At the BEEF-vdW level, C4NbTaW2 in Pmmm, no. 47 (in the Ti2TaNbC4 lattice) shows a calculated energy gap of 0.0 eV.
According to PET-MAD-S 1.6 (machine-learned potential), Cd5HgTe6 in P3m1, no. 156 has an atomic volume of 35 Å³/atom.
At the PET-OMat-S+D3(BJ) (machine-learned potential) level, BaNa4P2 in R-3m, no. 166 shows a Voigt–Reuss–Hill shear modulus of 21.34 GPa, an E_VRH of 52.31 GPa, an elastic modulus C11 of 69.95 GPa, an elastic modulus C12 of 20.86 GPa, an elastic modulus C13 of 14.32 GPa and an elastic modulus C33 of 51.85 GPa.
At the DFT-PBEsol level, CrRh9Ta2 in P-3m1, no. 164 shows an isotropic aggregate VS of 3.545 km/s and a Debye temperature from elastic constants of 487.7 K.
According to DFT-r2SCAN, MgS3SeZn3 in R3m, no. 160 has a frequency of the lowest Γ-point optical mode (negative values denote imaginary frequencies) of 46.81 1/cm, an average electronic part of the relative permittivity of 5.181, a long-wavelength index of refraction (isotropic average) of 2.276 and a signed birefringence (nε − nω) of -0.030.
At the r²SCAN+rVV10 level, Ge2Sb2SnTe6 in R3m, no. 160 (remark: without LO-TO splitting) shows an ω_max(Γ) of 186 1/cm.
According to DFT (LDA), AuNi2Pt3 in P4/mmm, no. 123 has a net spin moment of 0.2 Bohr magnetons per atom.
According to MS-PBEl, AgBPbO4 in I-4 has a heat of formation of -1.1 eV per atom.
According to DFT (LDA), half-Heusler FeSbTa (biaxially strained by +2.4% in the (111) plane) has an atomic volume of 17 Å³/atom.
According to revTPSS, TlAsF6 in R-3 (-1.5% biaxial strain in the (11-20) plane) has a calculated energy gap of 4.9 eV.
At the DFT (LDA) level, PtRu4Ti3 in Pmmm, no. 47 shows a density of states N(E) averaged over approximately EF ± 0.2 eV of 0.656 states/eV per atom.
At the r²SCAN+rVV10 level, GaGe2SbSe5 in P3m1, no. 156 (remark: without LO-TO splitting) shows an ω_max(Γ) of 248 1/cm.
According to optB86b-vdW, PbSe2Sn3Te2 in Fmm2, no. 42 has a Pb2SeTe–Sn2SeTe mixing energy (Pmm2 endmembers as reference) of 5.625 meV per atom.
According to MACE-MPA-0 (machine-learned potential), NbTi in Fd-3m, no. 227 has a heat of formation of 0.0 eV per atom.
At the PBEsol+SOC level, MnPrSi in P4/nmm, no. 129 (remark: doubtful) shows a calculated energy gap of 0.0 eV.
At the DFT-PBEsol level, AlBaPdSi2 in I4mm, no. 107 shows an elastic modulus C33 of 139.5 GPa, an elastic modulus C44 of 54.19 GPa, a Poisson's ratio (Voigt–Reuss–Hill average) of 0.260, a polycrystalline longitudinal elastic wave velocity vl of 5.178 km/s, an isotropic aggregate VS of 2.947 km/s and a Debye temperature from elastic constants of 358.5 K.